| Compound | Symmetry | System | Functional | Remark | Result |
|---|---|---|---|---|---|
| a-InZnO (In:Zn = 1:5) | - | O atom (neighbours Zn at 1.97 Å (which has 4 O), Zn at 2.03 Å (5 O), In at 2.21 Å (6 O), In at 2.22 Å (6 O); 3.74 Å from the defect) at an O vacancy (charge +2; the missing O was bonded to 3 In; nearest metals In at 2.1 Å, In at 2.3 Å, In at 2.9 Å, Zn at 2.9 Å and Zn at 3.1 Å) | HSE06 on r²SCAN geometries | such values missed their lab check; a learned potential made the glass; includes a lasting rearrangement of the glass | ¹⁷O QCC (C_Q) -2.92 MHz; η (EFG) 0.36 |
| SiIN(CH3)2 adsorbed on Si-terminated ZrSi2(021) (axes c < a < b) | - | - | rev-vdW-DF2 | - | adsorbate net charge from Bader charge analysis -0.15 e; ΔΦ upon adsorption (1 adsorbate per 0.92 nm²) -0.46 eV; largest harmonic frequency of the adsorbed species 2985 cm-1 |
| α-cristobalite SiO2(101) slab with single (Q3) silanols at a coverage of 4.9 nm⁻² | - | C atom (in C16H41HfN4; bonded to 3 H and C; 3.0 Å above the adsorbate-free surface's top heavy atom; one of 7 alike) of reacted Hf(NEt2)4 (turned into C16H41HfN4 (with H from the slab, on O)), at a coverage of 0.61/nm² | PBEsol ΔSCF on r²SCAN+rVV10 geometries | not checked against measurements; other products may be lower | core-level C 1s binding-energy shift (relative to C bonded to 3 H and C in gaseous Hf(NEt2)4) -0.20 eV |
| (111)-oriented SrTiO3/BaZrO3 perovskite superlattice | - | 3 and 1 cation planes in turn, stress-free, space group R3, pseudocubic axes a ≤ b ≤ c | r²SCAN+rVV10 | this method missed its lab check; functionals disagree on how polar it is; the cell is polar, so this may be a frozen ferroelectric's response; omits the quantum motion that keeps real SrTiO3 non-polar | polar soft-mode frequency ω_SM along a 32 cm-1; soft-mode frequency along the b axis 33 cm-1; soft TO mode frequency for E ∥ c 33 cm-1; soft-mode fraction of the ionic dielectric constant along a 0.25; fraction of the b-axis ionic permittivity due to the soft mode 0.13; relative weight of the soft mode in the phonon part of the permittivity (E ∥ c) 0.15 |
| amorphous InGaZnO4 | - | O atom (bonded to 2 In and 2 Ga; 3.67 Å from the defect) at an O vacancy holding one H (charge +1; as H on metal; the missing O was bonded to 3 In and 1 Zn; nearest metals Zn at 1.9 Å, In at 2.0 Å, In at 2.4 Å, In at 2.4 Å and Ga at 3.5 Å) | HSE06 on r²SCAN geometries | such values missed their lab check; a learned potential made the glass | ¹⁷O QCC (C_Q) -2.14 MHz |
| C–C bond cleavage (C2* → 2 C*) on the Si-terminated (111) surface of CoSi2 | - | - | RPBE//rev-vdW-DF2 | the saddle has no imaginary mode on a rigid slab; the barrier may be too low, as DFT didn't follow the whole path | activation energy from the adsorbed reactant 2.24 eV |
| amorphous Si3N4 with 4.3 NH2/nm² and 4.3 NH/nm² | - | band of the antisymmetric N-H stretch of hydrogen-bonded NH2 bonded to Si (one mode per cell), simulation cell of 1.2 nm² | PBEsol | one small patch, and a learned potential made the glass | average bond length for the stretching mode 1.019 Å |
| reaction 7/6 [Al(N(CH3)2)3]2(g) + TiCl4(g) → TiAl(s) + 4/3 AlCl3(g) + 7/2 HN(CH3)2(g) + 7/2 CH3NCH2(g) | - | - | RPBE//rev-vdW-DF2 | this method missed its lab check, putting depositions too far uphill | reaction energy (electronic) 5.23 eV; free energy of reaction, ΔG_r, at 200 °C and a partial pressure of 1 bar for each gas -0.22 eV; free energy of reaction, ΔG_r, at 300 °C and a partial pressure of 1 bar for each gas -1.26 eV; free energy of reaction, ΔG_r, at 400 °C and a partial pressure of 1 bar for each gas -2.29 eV |
| Rh | Fm-3m, cubic | substitutional Mo impurity (Mo_Rh) | r2SCAN | - | relaxation volume in a 216-site supercell 1.6 Å^3; distance from the point-defect atom to the closest rhodium atom 2.67 Å; Bader net charge of the molybdenum atom forming the defect 1.08 e |
| hydrogen-terminated Si(110) surface | - | reaction H* + H* → H2(g) (recombinative desorption) at two bonded surface atoms (Si-H and Si-H), surface supercell of 1.25 nm² | transition-state theory on rev-vdW-DF2//r²SCAN+rVV10 | r2SCAN+rVV10 missed its lab check on barriers | log10 of the rate coefficient for crossing the barrier, in s⁻¹, at 400 °C -6.2; log10 of the rate coefficient for crossing the barrier, in s⁻¹, at 600 °C -1.6; log10 of the rate coefficient for crossing the barrier, in s⁻¹, at 800 °C 1.2; log10 of the rate coefficient for crossing the barrier, in s⁻¹, at 1000 °C 3.2 |
| thermal ALD of Al3Sc on Al/Sc-terminated Al3Sc(111) from Sc(MeCp)3, then Al(CH3)3 | - | doses: 10 Pa for 2 s then 100 Pa for 10 s, with 5 s purges | a mean-field microkinetic model on RPBE//rev-vdW-DF2 (worse than guessing on published processes) | this model missed its lab check; growth from the precursor alone may be false; the precursor already loosens a ligand as it lands; the model has no sink for the precursor's carbon, so any that stays limits growth; the cycles deposit an excess of the co-reactant's metal, with solid C favoured; the co-reactant alone keeps depositing its own metal | net GPC (Al, 400 °C) 2.5 atoms/nm²; net GPC (Sc, 400 °C) 0.00 atoms/nm² |
| an isolated pair of neutral Al and Cr atoms | - | lowest electronic state found, classical scattering by the repulsive part of the potential, Al striking Cr at rest, by laboratory energy | scalar-relativistic r²SCAN | not checked against measurements | nuclear stopping cross section at 152 eV 208 eV Å²; nuclear stopping cross section at 456 eV 357 eV Å²; nuclear stopping cross section at 1519 eV 534 eV Å²; nuclear stopping cross section at 4557 eV 724 eV Å² |
| bare NiAl(110) | - | surface Ni atom (bonded to H, 6 Al and 4 Ni, and to Si of the adsorbate; level with the adsorbate-free surface's top heavy atom; one of 2 alike) beside reacted trisilylamine (split into H7NSi3 (on Al and Ni) and 2 × H (on Ni)), coverage 1.08 per nm² | r²SCAN+rVV10 | other products may be lower | internuclear distance of the nickel-hydrogen bond 1.60 Å; minimum bond distance r_min(Ni–Al) 2.46 Å; max. Ni-Al bond distance 2.57 Å; minimum Ni–Ni bond length 2.80 Å; largest bonded Ni–Ni distance 2.93 Å; nickel–silicon bond distance to the adsorbate 2.38 Å |
| Si0.5Ge0.5(100), with OH on each dimer's Si and H on its Ge, on alternate sides of the row | - | reaction O-H* + SiMe3(NMe2) → O-SiMe3* + HNMe2 (SiMe3(NMe2) = (dimethylamino)trimethylsilane), lateral cell area 1.22 nm², under 10 Pa of gas | transition-state theory on r²SCAN+rVV10 | this method missed its lab check on sticking probabilities; one random arrangement of the alloy | base-10 logarithm of the per-site net rate in s⁻¹ at 150 °C, assuming no competing reactions 0.6; base-10 logarithm of the per-site net rate in s⁻¹ at 250 °C, assuming no competing reactions 0.1; base-10 logarithm of the per-site net rate in s⁻¹ at 350 °C, assuming no competing reactions -0.3; base-10 logarithm of the per-site net rate in s⁻¹ at 450 °C, assuming no competing reactions -0.6 |
| isolated neutral Li–W diatomic system | - | for the lowest-energy unrestricted determinant found | scalar-relativistic r²SCAN | - | expectation value of the total spin-squared operator S² at r = 0.125 Å 3.75; expectation value of the total spin-squared operator S² at r = 0.15 Å 3.75; expectation value of the total spin-squared operator S² at r = 0.2 Å 3.75; expectation value of the total spin-squared operator S² at r = 0.25 Å 3.75; expectation value of the total spin-squared operator S² at r = 0.3 Å 3.75; expectation value of the total spin-squared operator S² at r = 0.35 Å 3.76 |
| an isolated pair of neutral Ca and Co atoms | - | lowest electronic state found, spin-unrestricted | scalar-relativistic Hartree-Fock | unlike r2SCAN's | twice the total spin projection (2S_z) at 0.35 Å 3; twice the total spin projection (2S_z) at 1.6 Å 3; twice the total spin projection (2S_z) at 1.8 Å 3; twice the total spin projection (2S_z) at 2 Å 3 |
| SrTiO3 perovskite with 2 Na on Sr sites and 1 oxygen vacancy per 4 f.u. | - | stress-free monoclinic Cm phase, most stable ordering found, pseudocubic frame with a ≤ b ≤ c | LDA | the same calculation in r2SCAN+rVV10 missed its lab check; omits the quantum motion that keeps real SrTiO3 non-polar | polar soft-mode frequency ω_SM along a 129 cm-1; soft-mode frequency along the b axis 197 cm-1; soft TO mode frequency for E ∥ c 113 cm-1; soft-mode fraction of the ionic dielectric constant along a 0.13; fraction of the b-axis ionic permittivity due to the soft mode 0.10; relative weight of the soft mode in the phonon part of the permittivity (E ∥ c) 0.19 |
| polar orthorhombic HfO2 containing Zr on 50% of the cation sites in a planar arrangement, adjacent cation planes normal to the a axis being filled in turn | - | unstrained Hf16Zr16O64 supercell | HSE06 | - | cell length a 5.256 Å; lattice constant b 5.045 Å; lattice constant c 5.072 Å |
| LaIn3 | Pm-3m | r2SCAN structure | r2SCAN | - | ballistic-limit conductance per cross-sectional area, current crossing the (001) plane 0.605 ×10¹⁵ S/m²; ballistic-limit conductance per cross-sectional area, current crossing the (110) plane 0.609 ×10¹⁵ S/m²; ballistic-limit conductance per cross-sectional area, current crossing the (111) plane 0.596 ×10¹⁵ S/m² |
| a-HfO2 with a surface OH coverage of 6.7 per nm² | - | reaction O-H* + MoCl5 → O-MoCl4* + HCl at a full inhibitor layer of 3-hexyne (bound by hexyne + H* → C6H11*; 2.5 per nm²), less one molecule per cell,, lateral cell area 1.19 nm², under 10 Pa of gas | transition-state theory on optB88-vdW//r²SCAN+rVV10 | not checked against measurements; from a constrained structure, not a true saddle; one patch of a glass that a learned potential made; the true top may be higher; with estimated vibrations | Arrhenius E_a of the reaction from the adsorbed state at 400 °C 0.00 eV; log10 of the rate constant from the adsorbed state in s⁻¹ at 400 °C 12.9; lg of the reactive collision probability at the surface at 400 °C 0.0 |
| H-covered 4H-SiC(11-20) | - | reaction SiH2(g) + H* → SiH3* (insertion in a surface bond) at a surface Si atom, 1.07 nm² cell | r²SCAN+rVV10 | not checked against measurements | activation energy with respect to the adsorbed reactant 0.05 eV; reverse barrier 1.62 eV |
| non-crystalline In–Ga–Zn oxide with [In]:[Ga]:[Zn] = 4:1:1 | - | O atom (bonded to 2 In, 1 Ga and 1 Zn; 3.30 Å from the defect) at interstitial H (charge +1; as a hydroxyl; nearest metals Ga at 2.4 Å, In at 2.6 Å, In at 2.6 Å, In at 2.9 Å and Ga at 3.2 Å) | LAK on r²SCAN geometries | such values missed their lab check; a learned potential made the glass | ¹⁷O QCC (C_Q) 1.49 MHz |
| gaseous TaCl2(OEt)⁻ | - | doublet, anion of: dichloro(ethoxo)tantalum | ωB97X-D3(BJ) | - | Hirshfeld charge on Ta -0.02 e; least positive Hirshfeld partial charge among the chlorine atoms -0.36 e; highest net charge on an individual chlorine atom from Hirshfeld population analysis -0.35 e; Hirshfeld fragment charge of the ethoxido ligand -0.27 e; integrated spin density on the Ta atom (Hirshfeld partitioning) 0.89; lowest integrated spin density on a single Cl atom (Hirshfeld partitioning) 0.04 |
| the gas-phase dissociative ionization e⁻ + SiEt(NMe2)2 → SiEt(NMe2) + NMe2⁺ + 2 e⁻ | - | - | r²SCAN-D4//ωB97X-D3(BJ) | not checked against measurements; a ground state's spin is unsure; the ion is taken intact, though it has a lower isomer | thermochemical threshold E_th(0 K) 10.89 eV |
| short-circuited Pt(111)/wurtzite Al0.67Sc0.33N(0001)/Pt(111) capacitor | - | film: 12 cation layers, single domain, alloy ordering: zigzag minority-cation chains, electrodes: FCC Pt strained to film, interfaces: abrupt | spin-polarized r²SCAN+rVV10 on geometries relaxed without spin | the same calculation in r2SCAN+rVV10 missed its lab check; includes any change in the interface's bonding | ferroelectric modulation of the electron barrier height (polarisation away from minus towards the electrode) -0.33 eV |
| asymmetric coincidence-site-lattice GB in bcc Mo, Σ = 75, 52.2°, (3 -4 0)/(2 -11 10), with N interstitial | - | site at rank 76 of 147 in descending stability according to a machine-learned interatomic potential, solute atoms per area 0.67 nm⁻² | PBEsol + Landauer transport | the same calculation in r2SCAN missed its lab check on pure metals' clean boundaries | solute-induced increase in specific grain boundary resistance 0.018 fΩ m²; specific resistance 0.924 fΩ m²; mean electron reflection probability for incidence from the (3 -4 0) grain 53.3 %; mean electron reflection probability for incidence from the (2 -11 10) grain 52.6 %; area-normalised Landauer conductance, G/A 0.5725 ×10¹⁵ S/m² |
| WO2Cl(ads) → WOCl(ads) + O(ads) on the W(110) surface | - | - | harmonic transition-state theory on r²SCAN+rVV10//rev-vdW-DF2 | the same calculation in rev-vdW-DF2 missed its lab check on barriers | log10 k_fwd (s⁻¹) at 200 °C 11.8; log10 k_fwd (s⁻¹) at 300 °C 12.0; log10 k_fwd (s⁻¹) at 400 °C 12.1; log10 of the reverse rate constant in s⁻¹ at 300 °C, per site at unit coverages 4.2 |
| an isolated pair of neutral Fe and Se atoms | - | lowest electronic state found, spin-unrestricted | scalar-relativistic Hartree-Fock | unlike r2SCAN's | twice the total spin projection (2S_z) at 0.9 Å 0.00; twice the total spin projection (2S_z) at 1 Å 4; twice the total spin projection (2S_z) at 1.1 Å 4 |
| bare TiN(100) surface relative to an amorphous Si3N4 surface with NH2 and NH densities of 4.3 and 4.3 nm⁻² | - | initial uptake of RuO4 after the inhibitor 1,3-dimethylimidazol-2-ylidene (100 Pa; a full layer wherever it stays), partial pressure of the precursor: 10 Pa | transition-state theory on rev-vdW-DF2//r²SCAN+rVV10 (no better than guessing on published processes) | this method missed its lab check on sticking probabilities; first steps on ideal surfaces, not a film's selectivity; one patch of a glass that a learned potential made; the limits are for a further step that takes 1 s or no time; the slab has a lower form; this approach missed its lab check on selectivity; uptake on TiN(100) is rough | lower bound on log₁₀(r_TiN(100)/r_Si3N4) at 350 °C 7.8; upper estimate of the log10 relative uptake rate, TiN (100) versus Si3N4, at 350 °C 10.1 |
| ordered Hf0.5Zr0.5O2 | Cmmm, orthorhombic | Pb substitutional on Zr (Pb_Zr), chemical potentials referenced to the elemental phases | rev-vdW-DF2 with HSE06 band edges | not checked against measurements | defect formation energy at mid-gap 8.22 eV; favored charge state for the Fermi level at the gap center 0.00 e |
| a shorted capacitor of polar (Pca21) Hf0.5Zr0.5O2 (001) between Mo(110) electrodes | - | 8 cation planes thick, ordered alloy, bcc Mo strained to fit the film, abrupt single-domain model, polarization counted from cubic fluorite, polarized from bottom to top, with one O vacancy between cation planes 5 and 6 from the bottom, on a site that is threefold in the bulk, one per 79 Å², neutral cell, planes counted from the interface that the polarization points away from | r²SCAN+rVV10 | not checked against measurements; the defect is spread over several sites | Fermi-level-referenced band shift from the defect at cation plane 7 -0.45 eV; Fermi-level-referenced band shift from the defect at cation plane 8 -0.07 eV |
| free-standing α-Al2O3(10-10) thin film (corundum, R-3c, 12 cation layers) | - | Miller indices referred to a 4.8 × 4.8 × 13.0 Å cell, clean surface | PBEsol on r²SCAN+rVV10 geometries | not checked against measurements | surface energy σ (mean of both faces) 2.29 J/m2; energy relative to the bulk α (corundum, R-3c) phase 367.5 meV per cation; magnitude of the vacuum potential step across the slab 0.00 eV |